Calculated properties

## amorphous InGaZnO4 (cooled at 3 K/ps), O atom (bonded to 1 In and 2 Ga; 3.59 Å from the defect) at interstitial H (charge -1; as a hydroxyl; nearest metals Zn at 2.3 Å, Ga at 2.3 Å, In at 2.5 Å, Ga at 2.8 Å and In at 2.8 Å)
DFT-r2SCAN results
remark: such values missed their lab check; a learned potential made the glass; it may ionize in a larger cell; metals trap two of the electrons, and in HSE06 such forms are almost never as stable as charge +1
electric quadrupole coupling constant C_Q of the O-17 nucleus: 6.24 MHz
quadrupolar asymmetry parameter η_Q: 0.16